Simulation summary

## amorphous oxide of Ga and Zn in the atomic ratio 1:2, Ga atom (neighbours O at 1.83, 1.90 and 1.91 Å; nearest metal Ga at 3.12 Å; 1.72 Å from the defect) with the most spin in its sphere at an O vacancy holding one H (charge 0; as H on metal; the missing O was bonded to 3 Ga; nearest metals Ga at 1.7 Å, Ga at 1.9 Å, Ga at 2.3 Å, Zn at 3.4 Å and Zn at 3.7 Å)
LAK on r²SCAN geometries results
remark: not checked against measurements; a learned potential made the glass; it may ionize in a larger cell; the isotropic part lacks core polarization; this form is never the stable one in HSE06
isotropic ⁶⁹Ga hyperfine coupling: 3255 MHz
principal ⁶⁹Ga hyperfine value (smallest in size): 3187 MHz
principal ⁶⁹Ga hyperfine value (middle in size): 3189 MHz
principal ⁶⁹Ga hyperfine value (largest in size): 3390 MHz

## amorphous oxide of In and Ga in the atomic ratio 1:5, Ga atom (neighbours O at 1.87, 1.89 and 1.94 Å; nearest metal Ga at 3.00 Å; 1.69 Å from the defect) with the most spin in its sphere at an O vacancy with one H 2.1 Å away (charge 0; as H on metal; the missing O was bonded to 3 Ga; the metals nearest to the vacant site are Ga at 1.7 Å, Ga at 2.2 Å, Ga at 2.4 Å, Ga at 3.2 Å and Ga at 3.4 Å)
LAK on r²SCAN geometries results
remark: not checked against measurements; a learned potential made the glass; the isotropic part lacks core polarization; this form is never the stable one in HSE06
isotropic ⁶⁹Ga hyperfine coupling: 4043 MHz
principal ⁶⁹Ga hyperfine value (smallest in size): 3957 MHz
principal ⁶⁹Ga hyperfine value (middle in size): 3957 MHz
principal ⁶⁹Ga hyperfine value (largest in size): 4214 MHz

## amorphous oxide of Ga and Zn in the atomic ratio 2:1, Ga atom (neighbours O at 1.89, 1.90, 1.92 and 2.31 Å; nearest metal Ga at 2.70 Å; 2.25 Å from the defect) with the most spin in its sphere at an O vacancy holding one H (charge 0; as H on metal; the missing O was bonded to 2 Ga and 1 Zn; nearest metals Zn at 1.7 Å, Ga at 1.8 Å, Ga at 2.2 Å, Zn at 3.8 Å and Zn at 3.8 Å)
LAK on r²SCAN geometries results
remark: not checked against measurements; a learned potential made the glass; the structure isn't a minimum in HSE06; it may ionize in a larger cell; the isotropic part lacks core polarization; this form is never the stable one in HSE06
isotropic ⁶⁹Ga hyperfine coupling: 3397 MHz
principal ⁶⁹Ga hyperfine value (smallest in size): 3326 MHz
principal ⁶⁹Ga hyperfine value (middle in size): 3331 MHz
principal ⁶⁹Ga hyperfine value (largest in size): 3535 MHz

## low-density amorphous structure of InGaZnO4 at 5.24 grams per cubic centimetre, metal with the most spin at an O vacancy holding one H (charge 0; with one electron trapped on metals)
r2SCAN results
remark: not checked against measurements; a learned potential made the glass; this method's Ga and In couplings were 30 to 70% too small in two measured radicals; the isotropic part lacks core polarization; such forms are almost never the stable ones; some sites may ionize in a larger cell; some sites aren't minima in HSE06; some sites have a separate and much higher structure than the next lower charge's
isotropic ⁶⁹Ga hyperfine coupling (mean over 12 sites where that is Ga): 1800 MHz
isotropic ⁶⁹Ga hyperfine coupling (lowest of 12 sites where that is Ga): 832 MHz
isotropic ⁶⁹Ga hyperfine coupling (highest of 12 sites where that is Ga): 3969 MHz
scatter (1σ) of the isotropic ⁶⁹Ga hyperfine coupling (over 12 sites where that is Ga): 997 MHz

## amorphous InGaZnO_x (In/Ga/Zn molar ratio 1/3/2), Ga atom (neighbours O at 1.78, 1.82 and 1.83 Å; nearest metal Zn at 2.65 Å; 1.9 Å from the defect) at an O vacancy with one H 4.2 Å away (charge 0; as H on metal; the missing O was bonded to 2 In and 1 Ga; the metals nearest to the vacant site are Ga at 1.9 Å, Zn at 1.9 Å, Zn at 2.3 Å, In at 3.1 Å and Ga at 3.8 Å)
r2SCAN results
remark: not checked against measurements; a learned potential made the glass; this method's Ga and In couplings were 30 to 70% too small in two measured radicals; the isotropic part lacks core polarization; this form is never the stable one in HSE06
isotropic ⁶⁹Ga hyperfine coupling: 604 MHz
principal ⁶⁹Ga hyperfine value (smallest in size): 562 MHz
principal ⁶⁹Ga hyperfine value (middle in size): 566 MHz
principal ⁶⁹Ga hyperfine value (largest in size): 685 MHz